Simulation summary

compound, space group, case, functional, remark, result
perovskite SrZrO3 with 1 substitutional Sr_Zr and 1 V_O in 8 formula units, -, "lowest arrangement found, stress-free, space group P1, pseudocubic axes a ≤ b ≤ c, single domain at 0 K and fixed strain", DFT (LDA), "the same calculation in r2SCAN+rVV10 missed its lab check; the cell is polar, so this may be a frozen ferroelectric's response", lowest principal static permittivity 28.2; middle principal static permittivity 28.9; highest principal static permittivity 34.4
ordered In0.25Al0.75As, "P-43m, #215", "Na substitutional on Al, an ordered alloy", r²SCAN with HSE06 band edges + a polaron self-interaction correction, not converged with the cell's size; a charge may not be stable, transition level above valence band (-1/-2) 0.98 eV; transition level below conduction band (-1/-2) 1.17 eV
a Si vacancy near the interface of Si3N4 on Si(111), -, "0.7 Å into the Si from interface 1, at a site bonded to 1 N + 3 Si", hybrid DFT (HSE06), one site in one model; one charge is only metastable; a nearby site is lower; a lower state of another sort isn't counted; this method missed its lab check, vertical level above valence band of Si (charge -2 to -1) 0.99 eV; relaxation energy after the vertical transition (charge -2 to -1) 0.32 eV; mass-weighted displacement ΔQ between the charge states (-1/-2) 4.5 amu^½ Å
bare rutile GeO2(110), -, "ordered monolayer of the phosphonic acid C18H39O3P (R-PO(OH)2 → RPO3H* + H*, R = octadecyl, H* on a surface anion)", BEEF-vdW on rev-vdW-DF2 geometries, "not checked against measurements; sensitive to the slab's thickness; a small difference, which magnifies errors; at one density or more, protons moved, so the layer isn't quite the equation's product", "reaction energy per added molecule (on going from 2.80 to 3.74 per nm², negative if favourable) -1.8 eV"
isolated Ag atom on a graphene sheet under 1.5% in-plane biaxial tensile strain, -, -, rev-vdW-DF2, the same calculation in r2SCAN+rVV10 missed its lab check on metal adatoms, adsorption energy from the free atom (negative if bound) -0.182 eV
"hydroxylated (-111) surface of monoclinic HfO2, bearing 2.3 terminal and 2.3 bridging OH groups per square nanometre", -, "reaction O-Hf(NMe2)3* + OH → O-Hf(NMe2)2(OH)* + NMe2 (ligand's substitution by a radical; following O-H* + Hf(NMe2)4 → O-Hf(NMe2)3* + HNMe2; the grafted Hf is bonded to two O of the surface), 1.31 nm² cell", r²SCAN+rVV10, -, length of the new Hf-O bond in the product 2.09 Å
a-InZnO (In:Zn = 1:3), -, "O atom (bonded to 1 In and 3 Zn; 3.87 Å from the defect) at an O vacancy with one H 2.4 Å away (charge -1; as H on metal; the missing O was bonded to 1 In and 3 Zn; the metals nearest to the vacant site are In at 1.7 Å, Zn at 1.8 Å, Zn at 2.0 Å, Zn at 2.3 Å and In at 3.3 Å)", DFT (r2SCAN), "such values missed their lab check; a learned potential made the glass; it may ionize in a larger cell; metals trap two of the electrons, and in HSE06 such forms are almost never as stable as charge +1; the sign means little, as η is near 1", quadrupole coupling C_Q of ¹⁷O 2.02 MHz; field-gradient asymmetry η 0.91
"aqueous Ge(OH)3-OGe(OH)3 + H3PO4 reaction (Ge–O cleavage, GeO2 cluster model)", -, "no further explicit waters, etchant at 1 mol/L, associative path", PBE0-D3(BJ)/SMD//B3LYP-D4, this method missed its lab check, "Gibbs energy of the reactant complex relative to the separated reactants (25 °C) -16.9 kJ/mol; Gibbs energy of the first transition state relative to the separated reactants (Ge-O forms and H transfer, 25 °C) 24.7 kJ/mol; Gibbs energy of the intermediate relative to the separated reactants (adduct, 25 °C) 21.7 kJ/mol; Gibbs energy of the second transition state relative to the separated reactants (Ge-O breaks, 25 °C) 22.4 kJ/mol; Gibbs energy of the product complex relative to the separated reactants (25 °C) -5.6 kJ/mol"
α-cristobalite SiO2(101) with 4.9 single Si-OH groups per nm², -, "reaction O-GaEt2* + O3 → O-GaEt(CH2CH2-OOOH)* (oxidant's insertion; following O-H* + GaEt3 → O-GaEt2* + C2H6; the grafted Ga is bonded to one O and one OH of the surface), 1.63 nm² cell", r²SCAN+rVV10, not checked against measurements; an electron probably moves on adsorption; the surface has already gained unpaired spins, adsorption energy before reaction (negative if bound) -1.16 eV
zinc-blende AsGa, -, "defect pair of a missing Ga atom and a Te substitutional on As, charge 0, spin 1, about C3v symmetry, nucleus: As with 3 Ga at 2.44 to 2.46 Å, with the most spin, mean of 3 alike", hybrid DFT (HSE06), the ground state is unsure; probably depends on the cell's size, net spin on the atom (in its Voronoi cell) 0.366 electrons; net s spin on the atom (in its PAW sphere) 0.019 electrons; net p spin on the atom (in its PAW sphere) 0.185 electrons
interstitial H in amorphous SnO2, -, "156-atom sample no. 2, Fermi level at the conduction band minimum, against ½H2", hybrid DFT (HSE06), a learned potential made the glass; not checked against measurements; includes a lasting rearrangement of the glass, "formation energy at the most stable site (charge -1, as a hydroxyl beside two trapped electrons) -0.74 eV"
hydroxylated anatase TiO2(001) surface (4.7 terminal OH/nm²), -, "Ti atom (in C2H8NOTi; bonded to O and N, and to 2 O of the surface) of the adsorbed product of the step (O)2Ti(NMe2)2* + H2O → (O)2Ti(NMe2)(OH)* + HNMe2 (earlier: Ti(NMe2)4 binds at O-H and loses NMe2 as HNMe2, then the grafted group loses NMe2 as HNMe2 to another O-H), coverage 0.78 per nm²", PBEsol ΔSCF on r²SCAN+rVV10 geometries, "its lab check passed, but had no case like this; the real surface's full reconstruction is left out; one NMe2 had taken a further hydrogen beforehand, which the equation doesn't show; its calibration, in a metal, may not carry over; the product may have lower forms; less sure, as electrons probably drifted into a level that the hole pulls down; less sure for a transition metal in a compound", "core-level Ti 2p3/2 binding energy (from the vacuum level of the adsorbate-free surface, calibrated to one measured line) 462.86 eV"
amorphous In-Ga-Zn oxide (In:Ga:Zn = 4:1:1), -, "O atom (bonded to 3 In at 2.00 to 2.15 Å), defect-free, quenched sample 7", LAK on r²SCAN geometries, such values missed their lab check; a learned potential made the glass, quadrupole coupling C_Q of ¹⁷O 3.46 MHz
interstitial O near the interface of amorphous HfO2 on amorphous In2O3, -, "2.3 Å into the amorphous In2O3 from interface 2, bonded to 1 In + 1 O at charge +2, bonded to 3 In at charge -2", hybrid DFT (HSE06), one site in one model; one charge is only metastable; the glass itself may hold the carrier; the defect moves or rebonds away from this site; not converged with the cell's size; its depth differs with its charge; this method missed its lab check; includes rebonding, mass-weighted displacement ΔQ between the charge states (0/-1) 19.0 amu^½ Å
clean (0001) surface of ruthenium, -, "band of the antisymmetric Co-C stretch of CH bonded to two C and Co (one mode per cell) at the reacting site after the step CoCp(CO)2 → Co(C5H5)(CO)* + CO*, 1.0 nm² cell", DFT (PBEsol), such values missed their lab check in r2SCAN+rVV10; the product may have lower forms, harmonic wavenumber 373 cm-1
Si(100)-(2×1)-H phase with all dimers doubly occupied as H–Si–Si–H, -, "band of the symmetric Al-C stretch of CH3 bonded to Al (one mode per cell) at the reacting site after the step Si-H* + AlMe3 → Si-AlMe2* + CH4, 1.2 nm² cell", r²SCAN+rVV10, the product may have lower forms, mean length of the stretching bonds 1.951 Å; Cartesian force constant between the bond's two atoms (along the bond) 12.2 eV/Å²; share of the named motion in the band 76 %
Al4Sb3As, P-43m, "interstitial Mg, an ordered alloy", hybrid DFT (HSE06), "a lower state may be missing; the guest may have taken a host atom's site; spin-orbit coupling matters here, and is left out; this method missed its lab check", transition level above valence band (+2/0) 0.87 eV; transition level below conduction band (+2/0) 0.56 eV
bare amorphous InGaZnO4 substrate, -, "C atom (bonded to 3 H and C; one of 3 alike) of intact adsorbed dicobalt hexacarbonyl tert-butylacetylene, coverage 0.86 per nm²", r²SCAN ΔSCF on r²SCAN+rVV10 geometries, "not checked against measurements; one small patch, and a learned potential made the glass", core-level C 1s binding-energy shift (relative to C bonded to 3 H and C in gaseous CCTBA) -0.20 eV; initial-state part of the C 1s shift (relative to C bonded to 3 H and C in gaseous CCTBA) 0.46 eV
TiSi, Pnma, "antisite disorder, long-range order parameter 0.50, where 1 is ordered and 0 random, begun with parallel moments, atoms at rest, averaged over directions", r²SCAN + Kubo-Greenwood on PBEsol geometries, "not checked against measurements; the lattice partly rebuilt itself on relaxing; a cell changed shape, which a film might not allow; this functional tends to overestimate metals' moments; relaxed without spin", residual resistivity of one spin channel alone (spin parallel to the starting moments) 390 μΩ cm; residual resistivity of one spin channel alone (spin antiparallel to the starting moments) 390 μΩ cm
a-InZnO (In:Zn = 1:1), -, "O atom (bonded to 2 In and 1 Zn; to 2 In and 2 Zn without the defect; 3.47 Å from the defect) at an O vacancy (charge +2; the missing O was bonded to 1 In and 3 Zn; nearest metals In at 1.9 Å, Zn at 2.2 Å, Zn at 2.6 Å, Zn at 3.0 Å and Zn at 3.3 Å)", DFT (r2SCAN), "not checked against measurements; a learned potential made the glass; includes a lasting rearrangement of the glass; without the cell's charged background, about 0.2 eV higher per unit of positive charge; with the core hole its sign may differ", initial-state O 1s binding-energy shift (relative to its element's mean in the defect-free film) -0.25 eV; initial-state O 1s binding-energy shift (relative to the same atom without the defect) -0.38 eV
MoSi2, I4/mmm, "P migration by the interstitial mechanism, on the way P takes a site of Si and pushes that atom out, at the highest saddle for diffusion in three dimensions, P next to 2 Si and 4 Mo, host Si displaced off the lattice sites", DFT (r2SCAN), -, shortest P-Si distance 2.09 Å; shortest P-Mo distance 2.25 Å; distance of P from the nearest ideal Si site (a vacated one) 1.31 Å; length of P's hop 3.08 Å
a-InZnO (In:Zn = 2:1), -, "O atom (bonded to 3 In and 1 Zn; 3.92 Å from the defect) at interstitial H (charge +1; as a hydroxyl; nearest metals Zn at 2.4 Å, In at 2.6 Å, In at 2.7 Å, In at 2.7 Å and Zn at 3.0 Å)", LAK on r²SCAN geometries, such values missed their lab check; a learned potential made the glass; includes a lasting rearrangement of the glass, quadrupole coupling C_Q of ¹⁷O 2.14 MHz
[WOF2(OH)(H2O)2](aq) + e⁻ ⇌ [WF2(OH)3(H2O)]⁻(aq), -, -, ωB97M-V/C-PCM//B3LYP-D4 with no outer waters and a literature proton hydration energy, the same calculation in ωB97M-V/SMD missed its lab check, standard reduction potential vs SHE -0.85 V
"θ-TaN(0001), with a full layer of NH in the places of the next N", -, "surface N atom (bonded to 3 Ta, and to Ta of the adsorbate; 0.1 Å above the adsorbate-free surface's top heavy atom) beside the adsorbed product of the step N-TaCl4* + H → N-TaCl3* + HCl (earlier: TaCl5 binds at N-H and loses Cl as HCl), coverage 1.12 per nm²", r²SCAN on r²SCAN+rVV10 geometries, an idealized termination; the program warned about the relaxation's electronic state; the product may have lower forms, "Bader charge of N (ground state) -1.47 e; Bader charge of N (with the core hole, counting its charge) -1.28 e"
a free-standing (-111) film of 6 cation layers cut from monoclinic (P21/c) Hf0.5Zr0.5O2, -, "Hf and Zr in alternate planes, with 2 H2O taken up on each face, doped with 1 La for Hf and 1 interstitial H per 44 Å² cell, dopants in the second cation layer at the face with the higher vacuum level before doping", PBEsol on r²SCAN+rVV10 geometries, not checked against measurements, solution energy (taking up hexagonal La2O3 and H2O and giving off monoclinic HfO2) 0.656 eV per La
non-crystalline Si4O5N2, -, "one Xe atom, at one cell's bottleneck, in a ring of 8 Si, 1 N and 7 O atoms, centred 1.84 Å from the nearest atom of the undisturbed glass, closest contact Xe to O 2.61 Å", r²SCAN on r²SCAN+rVV10 geometries, not checked against measurements; a learned potential made the glass, "barrier to permeation (highest point of the easiest path through the glass, relative to the free gas) 5.44 eV; barrier to diffusion (highest point of the easiest path through the glass, relative to the lowest site) 4.75 eV"
"isolated Ag_ad on Mo(110) (biaxial tension, ε = 1.5%)", -, -, transition-state theory on r²SCAN+rVV10, not checked against measurements, rate per path of hopping in the easiest direction (25 °C) 3.9e+08 s⁻¹; rate per path of hopping in the easiest direction (100 °C) 1.7e+09 s⁻¹; rate per path of hopping in the easiest direction (250 °C) 9.3e+09 s⁻¹; rate per path of hopping in the easiest direction (400 °C) 2.4e+10 s⁻¹
"In-Ga-Zn oxide (amorphous, 5:1:6 metal atomic ratio)", -, "In atom (bonded to 6 O; 2.55 Å from the defect) at interstitial H (charge +1; as a hydroxyl; nearest metals In at 2.6 Å, In at 2.7 Å, In at 2.7 Å, Zn at 2.9 Å and Ga at 2.9 Å)", DFT (r2SCAN), "not checked against measurements; a learned potential made the glass; includes a lasting rearrangement of the glass; without the cell's charged background, about 0.2 eV higher per unit of positive charge; with the core hole its sign may differ", initial-state In 1s binding-energy shift (relative to its element's mean in the defect-free film) 0.43 eV; initial-state In 1s binding-energy shift (relative to the same atom without the defect) 0.41 eV
wurtzite GaN, -, "defect pair of F in an interstitial position and a Mn substitutional on Ga, charge +1, spin 1, about Cs symmetry, nucleus: Mn with 1 F at 1.85 Å and 4 N at 1.87 to 1.91 Å, part of the defect and with the most spin", hybrid DFT (HSE06), not checked against measurements; may be spin-contaminated, quadrupole coupling eQVzz/h of ⁵⁵Mn -60.0 MHz; field-gradient asymmetry η 0.11
cubic BN (F-43m) doped with Ge on 1.56% of the N sites (1.3×10²¹ cm⁻³), -, "periodic array of neutral dopants, at the undoped r2SCAN lattice, site symmetry 3m, no spin-orbit coupling", TASK on r²SCAN geometries, "not checked against measurements; another form is close in energy, and other methods may prefer it", theoretical mean energy of the second-lowest majority-spin impurity band in the gap (above the valence band edge) 1.85 eV; theoretical bottom of the second-lowest majority-spin impurity band in the gap (above the valence band edge) 1.70 eV; theoretical top of the second-lowest majority-spin impurity band in the gap (above the valence band edge) 2.04 eV; filling of the second-lowest majority-spin impurity band in the gap 100 %; share on Ge of the second-lowest majority-spin impurity band in the gap 34 %; share on Ge's neighbors of the second-lowest majority-spin impurity band in the gap 26 %
gaseous SnMeI2, -, name: diiodo(methyl)tin, binary-encounter-Bethe (BEB) theory on G0W0 levels//ωB97X-D3(BJ), this method missed its lab check, peak total electron-impact ionization cross section 19.0 Å²
"AlN(0001), with three F for every four top Al atoms", -, "Si atom (in ClH2Si; bonded to 2 H and Cl, and to F of the surface) of reacted SiH2Cl2 (split into ClH2Si (on Al and F) and Cl (on Al)), coverage 1.00 per nm²", r²SCAN on r²SCAN+rVV10 geometries, the slab has an unscreened polarization field; other products may be lower, "Bader charge of Si (ground state) 2.81 e; Bader charge of Si (with the core hole, counting its charge) 2.18 e; adsorbate's gain of Bader electrons with the core hole (which overstates the charge transfer) 0.25"